Computed values

crystal  space group  case  functional  remark  result
orthorhombic GeAsSe  Pnna, No. 52  Pd_i center  r2SCAN+rVV10 with HSE06 band edges  a lower state may be missing  zero phonon line (electron capture at charge +1) 1.53 eV; relaxation energy (electron capture at charge +1) 0.29 eV; mean phonon energy (electron capture at charge +1) 11 meV; classical barrier to nonradiative capture (electron capture at charge +1) 1.30 eV; emission width at 300 K (electron capture at charge +1) 0.29 eV
B-niobium(V) oxide  -  Sr_Nb center  DD-RSH-CAM  -  zero phonon line (electron capture at charge 0) 2.45 eV; relaxation energy (electron capture at charge 0) 1.49 eV; mean phonon energy (electron capture at charge 0) 94 meV; lower bound on the Huang Rhys factor (electron capture at charge 0) 15.9; classical barrier to nonradiative capture (electron capture at charge 0) 0.15 eV; emission peak if radiative (electron capture at charge 0) 0.96 eV
Ge4SeS3  P-1  Bi on Se's site, an ordered alloy  HSE06  a charge may not be stable; not checked against measurements  zero phonon line (electron capture at charge 0) 1.09 eV; relaxation energy (electron capture at charge 0) 0.27 eV; mean phonon energy (electron capture at charge 0) 18 meV; lower bound on the Huang Rhys factor (electron capture at charge 0) 14.8; classical barrier to nonradiative capture (electron capture at charge 0) 0.62 eV; emission peak if radiative (electron capture at charge 0) 0.82 eV
orthorhombic Si2CN4 (silicon carbodiimide nitride)  Aea2, No. 41  Fe_i center  HSE06  a lower state may be missing; this method missed its lab check on levels  zero phonon line (hole capture at charge 0) 3.34 eV; relaxation energy (hole capture at charge 0) 2.09 eV; mean phonon energy (hole capture at charge 0) 64 meV; classical barrier to nonradiative capture (hole capture at charge 0) 0.19 eV; emission peak if radiative (hole capture at charge 0) 1.25 eV; emission width at 300 K (hole capture at charge 0) 0.94 eV